compound; space group; functional; CIELAB lightness; colour parameter a*; b* coordinate in CIELAB colour space; CIELAB chroma
Co3AuSi6; R-3m; r²SCAN; 71; 2; 5; 5
orthorhombic LaAuGa2Al; Imm2; r²SCAN; 81; 1; 3; 3